Calculated properties

A Mo atom (bonded to 5 Cl, and to O of the surface) of intact adsorbed MoCl5 on (111) surface of iridium with 25% of its fcc hollows occupied by oxygen in a 2×2 superstructure (0.98 nm⁻² coverage) was studied in r2SCAN ΔSCF on r2SCAN+rVV10 geometries (remark: its lab check passed, but had no case like this; may be in another magnetic state; its calibration, in a metal, may not carry over; at best metastable, as a reacted form is lower; a bond of the surface opens; less sure for a transition metal in a compound), where its binding energy of the Mo 3d5/2 photoemission line (zero at the Fermi level, calibrated using one measured line) equals 229.40 eV. Within r2SCAN+rVV10, the etch step *RuOCl + *Cl → RuOCl2(g) (the Ru is an adatom, and takes Cl from the terrace) on Ru(10-10) with a terrace Cl coverage of 1.1 nm⁻² (in-plane supercell area: 0.92 nm2) (remark: r2SCAN+rVV10's magnetism here may be an artefact) is found to have a ZPE correction to the activation energy of -0.01 eV. Within HSE06 on r2SCAN geometries, the F-43m SiGe host with manganese incorporated at 3.12% of the silicon lattice positions (7.3×10²⁰ cm⁻³) (neutral dopants arranged periodically in an ordered alloy, fixed undoped r2SCAN cell, without spin-orbit interaction) (remark: not checked against measurements; a negative gap means that bands overlap) is found to have an energy separation of filled and empty bands in the doped crystal at the calculated k-points of -0.441 eV. Within r²SCAN, F diffusion along the Σ5 (001) twist grain boundary in bcc Mo (remark: this method missed its lab check) is found to have an energy barrier for interstitial fluorine migration parallel to [310] of 0.70 eV and an energy barrier for interstitial fluorine migration parallel to [-130] of 0.70 eV. atomic Cl on Si-terminated tetragonal MoSi2(112) with 2.4 (CH3)3CN per nm² preadsorbed (periodic surface cell of 1.65 square nanometres) was studied in RPBE//rev-vdW-DF2 (remark: the same calculation in rev-vdW-DF2 missed its lab check on clean surfaces), where its adsorption energy ΔE_ads (exothermic negative) equals -3.15 eV. Within ωB97M-V//ωB97X-D3(BJ), the gas-phase ion-pair formation e⁻ + TiCl3(dmp) → TiCl3⁻ + dmp⁺ (rearranged) + e⁻ (dmp: 3-dimethylaminopropyl) (remark: not checked against measurements) is found to have a 0 K thermochemical limit for the reaction of 5.40 eV. A C atom (bonded to 3 H and N; one of 2 alike) of intact adsorbed SiMe3(NMe2) on fluorine-terminated m-HfO2(001) with a bridging F density of 7.6 nm⁻² (0.95 nm⁻² coverage) was studied in r2SCAN ΔSCF on r2SCAN+rVV10 geometries (remark: its lab check passed, but had no case like this; one of several forms of this termination; the surface is metastable, as it has a lower form), where its C 1s core ionization energy (relative to the vacuum level of the surface with no adsorbate, calibrated using one experimental peak) equals 290.91 eV. Within rev-vdW-DF2, a bilayer of HfSSe (Se-Hf-S from the bottom) on GaSe in AbbA BaC stacking (sites lettered from the bottom, anions in capitals, strained to a common lattice) (remark: not checked against measurements) is found to have a VB edge position relative to E_vac on the upper side of -5.895 eV and a conduction band minimum relative to the top vacuum level of -5.132 eV. A Zn atom (neighbours O at 1.89, 1.90 and 1.91 Å; nearest metal Ga at 2.88 Å; 2.32 Å from the defect) at an O vacancy (charge +2; the missing O was bonded to 1 Ga and 3 Zn; nearest metals Zn at 2.3 Å, Zn at 2.4 Å, Zn at 2.5 Å, Ga at 3.1 Å and Zn at 3.4 Å) in amorphous Ga-Zn oxide (Ga:Zn = 1:5) was studied in HSE06 ΔSCF on r2SCAN geometries (remark: not checked against measurements; a learned potential made the glass; includes a lasting rearrangement of the glass; without the cell's charged background, about 0.2 eV higher per unit of positive charge), where its Zn 2p core-level binding energy shift relative to the Zn average in the defect-free film equals 1.11 eV. the F-43m GaSb host with beryllium incorporated at 3.12% of the gallium lattice positions (5.5×10²⁰ cm⁻³) (neutral dopants in a periodic supercell, lattice constants fixed at the undoped r2SCAN+rVV10 values, without SOC) was studied in TASK on r2SCAN geometries (remark: not checked against measurements), where its energy of the L-point electron valley measured from the conduction-band edge, without doping equals 0.225 eV, its change in L-valley energy upon doping, measured from the conduction band edge equals -0.043 eV, its energy of the Δ valley (0.81 of the way from Γ to X) above the conduction band minimum in the undoped host equals 0.684 eV and its Δ(E_valley − Ec), doped minus undoped, for the CB valley at 0.81 of Γ→X equals -0.061 eV. Within r²SCAN, an O atom (bonded to 3 In; to 4 In without the defect; 3.92 Å from the defect) at an O vacancy with one H 2.7 Å away (charge -1; as H on metal; the missing O was bonded to 2 In and 1 Ga; the metals nearest to the vacant site are In at 1.5 Å, Ga at 1.7 Å, In at 2.9 Å, Zn at 3.2 Å and In at 3.3 Å) in amorphous In-Ga-Zn oxide (In:Ga:Zn = 3:1:1) (remark: not checked against measurements; a learned potential made the glass; metals trap two of the electrons, and in HSE06 such forms are almost never as stable as charge +1; includes a lasting rearrangement of the glass; without the cell's charged background, about 0.2 eV higher per unit of positive charge; with the core hole its sign may differ) is found to have an O 1s XPS binding energy shift (initial-state approximation) referenced to the mean of all O sites in the defect-free film of -0.16 eV and an O 1s binding energy shift in the initial-state approximation, relative to the same atom without the defect of -0.57 eV. Ag solute at the fcc Rh Σ3 (112)[1-10] STGB (with 1.41 solute atoms per square nanometre) was studied in r²SCAN (remark: this method missed its lab check), where its E_seg at the most stable site (reference: most stable site in bulk Rh, negative = bound) equals -0.38 eV.